Computed values

intermetallic Ca3CuAu (No. 12) was studied in r2SCAN, where its incompressibility equals 34 GPa.

Within r2SCAN, intermetallic Sc4MgRu (No. 123) is found to have an incompressibility of 67 GPa.